[r2SCAN] monoclinic Sr6AsP2At3 (C2/m, No. 12): bulk modulus B = 30 GPa
[SevenNet-0 (machine-learned potential)] monoclinic rubidium titanium selenide (RbTiSe2) (C2/c, No. 15): enthalpy of formation = -1.3 eV/atom
[PBEsol] MnRh4CuGa2 (P4/mmm), neutral Ga vacancy (site 1 of 2), 32-atom cell (remark: not the ground state): D(E) averaged from about 0.4 eV below to about 0.4 eV above EF = 0.843 states/eV per atom, spin polarisation near the Fermi level = 29.38 %, net μ_spin per cell = 12.98 μ_B, max. atomic spin moment ms = 3.173 μ_B
[HSE06] Sc4InAlN6 (P3m1), P substituting for N (site 1 of 6), 1 in 24: calculated maximum gap around the Fermi energy = 1.127 eV, calculated energy separation between the highest filled and lowest empty states = 1.127 eV
[LMBJ] Mg3BN3 (P63/mmc): calculated maximum gap around the Fermi energy = 2.533 eV, calculated energy separation between the highest filled and lowest empty states = 2.533 eV
[LDA (VWN)] hexagonal radium oxide(11-20) surface (P63/mmc, No. 194), 15.5 Å film (remark: doubtful: it includes the strain energy of another functional's geometry): surface energy γ = 0.6 J/m²
[PET-OMat-S+D3(BJ) (machine-learned potential)] montebrasite (LiHAlPO5), silicon substituting for aluminum (SiAl) (site 1 of 2), 1 in 4: ΔE_sub = 2.7 eV
[SOGGA11] tetragonal intermetallic Hf2MoGa5 (I4/mmm, No. 139), neutral gallium vacancy (VGa) (next to 6 Ga, 4 Hf and 2 Mo), 32-atom cell: D(E) averaged from about 0.4 eV below to about 0.4 eV above EF = 0.492 states/eV per atom
[HSE06] orthorhombic CaVO3 (Pnma, No. 62), sodium substituting for vanadium (Na_V), 1 in 8 (remark: doubtful: the cell isn't fully relaxed): D(E) averaged from about 0.4 eV below to about 0.4 eV above EF = 0.083 states/eV per atom
[PBEsol] orthorhombic intermetallic Ba5Rh2Au (Fmmm, No. 69), gallium substituting for gold (GaAu), 1 in 4: D(E) averaged from about 0.4 eV below to about 0.4 eV above EF = 0.661 states/eV per atom
[r2SCAN] rhombohedral intermetallic Sc2AuAl3 (R-3m, No. 166), neutral carbon interstitial (C_i), 24-atom cell: max. displacement of host atoms = 0.327 Å
[r2SCAN] tetragonal intermetallic CrAl4(001) surface (I4/m, No. 87), 10.3 Å film: D(E) averaged from about 0.2 eV below to about 0.2 eV above EF = 0.400 states/eV per atom, spin polarisation near the Fermi level = -22.56 %, max. atomic spin moment ms = 3.795 μ_B
[r²SCAN+SOC] cubic intermetallic Pd3In (Pm-3m, No. 221), zinc substituting for indium (ZnIn), 1 in 8: D(E) averaged from about 0.4 eV below to about 0.4 eV above EF = 0.732 states/eV per atom
[PBEsol] hexagonal barium silicide (P6/mmm, No. 191), copper substituting for silicon (CuSi), 1 in 24: ΔE_sub = -0.7 eV
[SOGGA] ThCr2Si2-type SmCo2Si2(101) surface, 3.6 Å film: D(E) averaged from about 0.2 eV below to about 0.2 eV above EF = 2.478 states/eV per atom, spin polarisation near the Fermi level = 68.39 %, max. atomic spin moment ms = 5.441 μ_B
[r2SCAN] intermetallic ZrRhCuIn, (110)-oriented film, about 9 Å thick: workfunction = 4.0 eV
[PBEsol] cubic intermetallic V4Mn7NiGa4 (P-43m, No. 215) (remark: doubtful): enthalpy of formation = -0.3 eV/atom
[r2SCAN] cubic intermetallic Sc2RuIr(110) surface (Fm-3m, No. 225), 4.5 Å film: workfunction = 4.2 eV
[r2SCAN] trigonal intermetallic AuCuIn2Sn4 (P3m1, No. 156), neutral copper-on-tin antisite (CuSn) (next to 3 Au and 3 In), 32-atom cell: D(E) averaged from about 0.4 eV below to about 0.4 eV above EF = 0.442 states/eV per atom
[HSE06] ThSi2-type YSi2 (I41/amd) (remark: doubtful: it includes the strain energy of another functional's geometry): enthalpy of formation = -0.6 eV/atom
[HSE06] cubic strontium gold antimonide (Sr2AuSb) (Fm-3m, No. 225), (110)-oriented surface, 8.2 Å film: EA = 2.9 eV
[PBEsol] Ni2Sn (P63/mmc): lowest q = 0 optical phonon frequency ν_opt (minus sign if imaginary) = 53.16 cm-1
[HISS] NbCu2 (P6/mmm), (10-11) surface, 10.5 Å film: calculated energy gap = 0.0 eV
[r²SCAN+D3(BJ)+SOC] triclinic zinc bismuth fluoride (ZnBi2F12) (P-1, No. 2), 2D slab, 1 layer: E_vac − E_VBM = 10.9 eV